Simulation summary

B2NP [#122], biaxially strained by -1.2% in the (001) plane / SevenNet-l3i5 (machine-learned potential) / energy relative to the unstrained structure: 3.266 meV/atom / average in-plane normal stress (+ tensile, − compressive): -5.164 GPa
O1-nickel dioxide, uniaxial [1-100] strain of -1.6% / rVV10 (remark: doubtful: it relaxed to a cell whose proportions differ from the given one's by over 8%) / energy relative to the unstrained structure: 2.468 meV/atom / uniaxial stress (+ tensile, − compressive): -4.818 GPa
SnGe3Si6 [#160], +2.4% biaxial strain in (0001), no Poisson relaxation / GFN1-xTB (tight binding) / energy relative to the unstrained structure: 12.98 meV/atom / average in-plane normal stress (+ tensile, − compressive): 3.420 GPa
antiperovskite Ca3SnO [#221], +1.5% biaxial strain in (111), no Poisson relaxation / rev-vdW-DF2 / energy relative to the unstrained structure: 4.541 meV/atom / average in-plane normal stress (+ tensile, − compressive): 2.083 GPa